First-principles data

| formula | case | method | remark | result |
|---|---|---|---|---|
| Al2O3(0001) (α phase, clean surface) | surface Al atom (bonded to 3 O, and to N of the adsorbate; 0.3 Å above the adsorbate-free surface's top heavy atom) beside intact adsorbed HNMe2, adsorbate coverage of 0.73 per nm² | HSE06 ΔSCF on r2SCAN+rVV10 geometries | its calibration, in a metal, may not carry over | core-level Al 2p3/2 binding energy (from the vacuum level of the adsorbate-free surface, calibrated to one measured line) 78.12 eV |
| clean RuAl(110) surface | surface Al atom (bonded to 6 Ru and 2 Al, and to F of the adsorbate; 0.1 Å above the adsorbate-free surface's top heavy atom; one of 2 alike) beside intact adsorbed WF6, adsorbate coverage of 1.00 per nm² | RPBE ΔSCF on r2SCAN+rVV10 geometries | its lab check passed, but had no case like this; partly dissociated, with a bond stretched by over 18%; its calibration, in a metal, may not carry over; at best metastable, as a reacted form is lower | core-level Al 2p3/2 binding energy (from the Fermi level, calibrated to one measured line) 72.48 eV |
| clean NiAl(110) surface | surface Al atom (bonded to 6 Ni and 2 Al, and to N of the adsorbate; 0.2 Å above the adsorbate-free surface's top heavy atom) beside intact adsorbed NH3, adsorbate coverage of 1.08 per nm² | r2SCAN ΔSCF on r2SCAN+rVV10 geometries | its lab check passed, but had no case like this; its calibration, in a metal, may not carry over | core-level Al 2p3/2 binding energy (from the Fermi level, calibrated to one measured line) 72.80 eV |
| dehydrated amorphous SiO2 with strained, exposed Si sites and 1.4 free OH/nm² | Al atom (bonded to O and 2 C, and to O of the surface) of intact adsorbed AlMe2(OiPr), adsorbate coverage of 0.69 per nm² | PBEsol ΔSCF on r2SCAN+rVV10 geometries | its lab check passed, but had no case like this; one small patch, and a learned potential made the glass; the surface is metastable, as it has a lower form; its calibration, in a metal, may not carry over; at best metastable, as a reacted form is lower | core-level Al 2p3/2 binding energy (from the vacuum level of the adsorbate-free surface, calibrated to one measured line) 79.68 eV |
| clean Al(111) surface | surface Al atom (bonded to 6 Al, and to Cl of the adsorbate; 0.3 Å above the adsorbate-free surface's top heavy atom) beside intact adsorbed HfCl4, adsorbate coverage of 0.91 per nm² | r2SCAN ΔSCF on r2SCAN+rVV10 geometries | its lab check passed, but had no case like this | core-level Al 2p3/2 binding energy (from the Fermi level, calibrated to one measured line) 73.15 eV; core-level Al 2p3/2 binding-energy shift (relative to the substrate's own line) 0.50 eV; initial-state part of the Al 2p3/2 shift (relative to the substrate's own line) 0.50 eV; final-state (screening) part of the Al 2p3/2 shift (relative to the substrate's own line) 0.00 eV |